{"formula": "trigonal Nb₂Pt₃S₆Se₄", "sg": "P3m1", "case": "neutral sulfur monovacancy (site 1 of 6), 45-site supercell, all Δμ = 0 relative to the elemental phases", "xc": "SevenNet-0 (machine-learned potential)", "remark": "doubtful: it includes the strain energy of another functional's geometry", "ΔE_f [eV]": 2.21}
{"formula": "hexagonal MnSn₂Y₆(101̄0) surface", "sg": "P6̄2m", "case": "7.0 Å thick", "xc": "optB88-vdW", "work function φ [eV]": 2.71}
{"formula": "trigonal Ba₇CaSr₄", "sg": "P3̄m1", "case": "yttrium substitutional on strontium (site 1 of 2), 1/16 substitution", "xc": "DFT (PBEsol)", "remark": "doubtful: the moment doesn't fit the electron count, so bands are partly filled on this k-mesh", "calculated gap between the highest occupied and lowest unoccupied levels [eV]": 0.000}
{"formula": "monoclinic AuI₄K", "sg": "P2₁/c", "case": "neutral potassium monovacancy, supercell of 24 atoms", "xc": "r²SCAN+rVV10", "total spin magnetic moment of the cell [μB]": 1, "max. atomic spin moment m_s [μB]": 0.132}
{"formula": "orthorhombic ordered Ba₀.₂₅Sr₀.₇₅S", "sg": "Cmmm", "case": "phosphorus substitutional on sulfur (next to 1 Ba and 5 Sr), 1/16 substitution", "xc": "vdW-DF2", "total spin magnetic moment of the cell [μB]": 0.997}
{"formula": "monoclinic C₈Si₅W₃", "sg": "Cm", "case": "neutral tungsten monovacancy (site 3 of 3), 32-site supercell, all Δμ = 0 relative to the elemental phases", "xc": "PET-OMAD-S (machine-learned potential)", "ΔE_f [eV]": 1.85}
{"formula": "trigonal AlLa₃Pd₆Zn₂(101̄0) surface", "sg": "P3̄m1", "case": "4.9 Å thick", "xc": "WC", "work function φ [eV]": 3.65}
{"formula": "cubic AlCuPt(110) surface", "sg": "F4̄3m", "case": "10.2 Å thick", "xc": "r2SCAN meta-GGA", "work function φ [eV]": 4.48}
{"formula": "monoclinic OSe₂", "sg": "C2", "xc": "EV93", "optical transition energy (median) [eV]": 3.634}
{"formula": "tetragonal Nb₅W₂(100) surface", "sg": "I4/mmm", "case": "6.4 Å thick", "xc": "r²SCAN+SOC", "remark": "doubtful: it includes the strain energy of another functional's geometry", "surface energy σ [J m-2]": 3.09}
{"formula": "CaMg6La", "sg": "P-6m2", "case": "neutral Ca vacancy, 48-atom cell, from the pure elements", "xc": "DFT-LDA", "remark": "doubtful: it includes the strain energy of another functional's geometry", "ΔE_f [eV]": 1.65}
{"formula": "Ti5NiGa4", "sg": "P4/mmm", "case": "(110) surface, 7.8 Å film", "xc": "DFT-LDA", "work function φ [eV]": 4.16}
{"formula": "triclinic Mo₁₃V₂(100) surface", "sg": "P1̄", "case": "10.2 Å thick", "xc": "r²SCAN+SOC", "remark": "doubtful: it includes the strain energy of another functional's geometry", "surface energy σ [J m-2]": 3.37}
{"formula": "orthorhombic ordered Cd₀.₇₅Hg₀.₂₅Se₀.₇₅S₀.₂₅", "sg": "Amm2", "xc": "WC", "remark": "doubtful: the gap is so narrow that the bands may be inverted", "m_h* (harmonic average over directions) [m_e]": 0.085}
{"formula": "orthorhombic Se₃Y₂", "sg": "Fddd", "xc": "HISS", "calculated smallest direct gap [eV]": 2.598}
{"formula": "rhombohedral Al₃B₄EuO₁₂", "sg": "R32", "case": "fluorine substitutional on oxygen (site 2 of 3), 1/24 substitution", "xc": "r2SCAN meta-GGA", "average DOS within approximately ±0.4 eV of the Fermi level [states/eV per atom]": 0.110, "near-E_F spin polarization [%]": 100, "total spin magnetic moment of the cell [μB]": 13, "max. atomic spin moment m_s [μB]": 6.405}
{"formula": "In4N3As", "sg": "Cm", "case": "Ge substituting for In (next to 4 N), 1 in 16", "xc": "DFT (PBEsol)", "average DOS within approximately ±0.4 eV of the Fermi level [states/eV per atom]": 0.123}
{"formula": "rhombohedral ordered In₀.₂Ga₀.₂Al₀.₆P(112̄0) surface", "sg": "R3m", "case": "5.9 Å thick", "xc": "DFT-LDA", "IP [eV]": 5.51}
{"formula": "tetragonal La₂MnPt₉", "sg": "P4/mmm", "case": "neutral manganese antisite on the platinum site (site 1 of 4), supercell of 24 atoms", "xc": "r2SCAN meta-GGA", "average DOS within approximately ±0.4 eV of the Fermi level [states/eV per atom]": 0.515, "near-E_F spin polarization [%]": 10.73, "total spin magnetic moment of the cell [μB]": 14.38, "max. atomic spin moment m_s [μB]": 4.126}
{"formula": "tetragonal Au₃BaSi(100) surface", "sg": "I4mm", "case": "4.7 Å thick", "xc": "PET-OMat-S (machine-learned potential)", "surface energy σ [J m-2]": 0.55}
{"formula": "cubic BaCrNbO₆Sr", "sg": "F4̄3m", "xc": "r²SCAN-L", "remark": "not the ground state", "average volume per atom [A^3/atom]": 12.7}
{"formula": "monoclinic AuCsH₃N", "sg": "C2/c", "xc": "r²SCAN50", "calculated widest gap in the density of states around E_F [eV]": 2.448, "calculated gap between the highest occupied and lowest unoccupied levels [eV]": 2.448}
{"formula": "orthorhombic C₂Nb₂Zr(100) surface", "sg": "Immm", "case": "9.7 Å thick", "xc": "r2SCAN meta-GGA", "calculated E_g [eV]": 0.00}
{"formula": "trigonal C₄MoNbSi₂", "sg": "P3m1", "case": "phosphorus substitutional on silicon (site 1 of 2), 1/8 substitution", "xc": "r2SCAN meta-GGA", "a [Å]": 3.138, "c-axis lattice parameter [Å]": 11.16, "average distance from the impurity site to the 4 nearest atoms [Å]": 1.825, "relative change in volume per atom [%]": -0.732}